gaseous As(SMe)3 (name: tris(methanethiolato)arsine) was studied in binary-encounter-Bethe (BEB) theory on G0W0 levels//ωB97X-D3(BJ) (remark: not checked against measurements), where its electron-impact ionisation rate coefficient for Maxwellian electrons at kT = 2 eV equals 1.3e-15 m³/s, its electron-impact ionisation rate coefficient for Maxwellian electrons at kT = 3 eV equals 8.8e-15 m³/s, its electron-impact ionisation rate coefficient for Maxwellian electrons at kT = 5 eV equals 4.8e-14 m³/s and its electron-impact ionisation rate coefficient for Maxwellian electrons at kT = 10 eV equals 2.2e-13 m³/s.